{"formula": "a-GaZnO (Ga:Zn = 1:5)", "case": "Zn atom (bonded to 4 O at 1.96 to 2.06 Å) (the 2nd highest in coupling of 3 such), defect-free, quenched sample 4", "xc": "LAK on r2SCAN geometries", "remark": "such values missed their lab check; a learned potential made the glass", "electric quadrupole interaction constant C_Q(⁶⁷Zn) [MHz]": 20.4}
{"formula": "a-InZnO (In:Zn = 1:2)", "case": "Zn atom (bonded to 4 O; 2.30 Å from the defect) at an O vacancy holding two H (charge +2; as one H on metal and a hydroxyl; the missing O was bonded to 2 In and 2 Zn; nearest metals In at 2.1 Å, Zn at 2.1 Å, Zn at 2.4 Å, In at 2.8 Å and Zn at 3.0 Å)", "xc": "HSE06 on r2SCAN geometries", "remark": "such values missed their lab check; a learned potential made the glass", "electric quadrupole interaction constant C_Q(⁶⁷Zn) [MHz]": -27.8}
{"formula": "a-InZnO (In:Zn = 1:5)", "case": "Zn atom (bonded to 4 O; to 3 O without the defect; 3.12 Å from the defect) at an O vacancy (charge +2; the missing O was bonded to 1 In and 2 Zn; nearest metals In at 2.1 Å, Zn at 2.3 Å, Zn at 2.4 Å, Zn at 3.1 Å and Zn at 3.1 Å)", "xc": "r²SCAN", "remark": "such values missed their lab check; a learned potential made the glass", "electric quadrupole interaction constant C_Q(⁶⁷Zn) [MHz]": 37.6, "quadrupolar asymmetry parameter ηQ": 0.24}
{"formula": "amorphous Ga-Zn oxide (Ga:Zn = 1:2)", "case": "Zn atom (bonded to 4 O; 3.39 Å from the defect) at an O vacancy holding one H (charge -1; as H on metal; the missing O was bonded to 1 Ga and 2 Zn; nearest metals Zn at 1.4 Å, Ga at 1.6 Å, Zn at 2.3 Å, Zn at 3.2 Å and Zn at 3.3 Å)", "xc": "r²SCAN", "remark": "such values missed their lab check; a learned potential made the glass; metals trap two of the electrons, and in HSE06 such forms are almost never as stable as charge +1", "electric quadrupole interaction constant C_Q(⁶⁷Zn) [MHz]": 39.0, "quadrupolar asymmetry parameter ηQ": 0.87}